We ran DFT-LDA on a freestanding sheet of WAsBr (P6_3mc) (1-layer slab) (remark: doubtful) and found that its valence band maximum below the vacuum level is 6.09 eV.
When ordered WS1.5Se0.5 (Cm) is calculated with PET-MAD-S 1.6+D3(BJ) (machine-learned potential), the volume per atom is 18.5 Å3/atom.
We ran r2SCAN meta-GGA on Al2Ga4P3As3 (P1) and found that its G_VRH is 50.87 GPa, its Young's modulus (Voigt–Reuss–Hill average) is 126.1 GPa, its ω_max(Γ) of the simulation cell is 423.4 1/cm, its Hill-averaged Poisson ratio is 0.240, its empirically predicted hardness H_V is 7.681 GPa and its isotropic aggregate V_P is 5.965 km s⁻¹.
When a (10-10) slab of GaSe (P6_3/mmc) (16.3 Å thick film) is calculated with DFT-LDA, the density of electronic states g(E) within roughly 0.2 eV on either side of the Fermi level is 0.298 states/eV per atom.
We ran DFT (PBE) on the (10-11) surface of TiCo6Ge6 (P6/mmm) (11.4 Å film) and found that its average distance from each atom to its closest neighbor is 2.402 Å, its slab thickness between the outermost nuclei is 10.27 Å and its shortest interatomic distance d_min is 2.284 Å.
When FeNi6 (C2/m) is calculated with DFT (PBE), the magnetic moment per atom is 0.91 μB/atom.
We ran r2SCAN+SOC on Cl_S in ordered SnS0.5Se0.5 (Pmn2_1) (1 of 8 replaced) (remark: doubtful: it includes the strain energy of another functional's geometry) and found that its energy of substitution is 0.27 eV.
When a (11-20) slab of ordered Hf0.5Ti0.5N (P-6m2) (6.1 Å thick film) is calculated with DFT (PBEsol), the surface formation energy is 2.87 J m-2.
We ran DFT (PBE) on CdZnSn2O6 (R3) and found that its ΔH_f is -1.43 eV per atom.
When Y2Hf2O7 (C2/m) is calculated with MACE-MPA-0 (machine-learned potential), the volume per atom is 16.6 Å3/atom.
We ran DFT-LDA on a (0001) slab of hcp Fe (P6_3/mmc) (15.4 Å thick film) (remark: doubtful: it includes the strain energy of another functional's geometry) and found that its surface formation energy is 3.56 J m-2. In the lab, Fe (α (bcc), Im-3m) shows a mean surface energy of 2.2 J/m².
We ran DFT (PBEsol) on ordered Hf0.5Ti0.5SSe (Pm) and found that its calculated bandgap energy is 0.00 eV.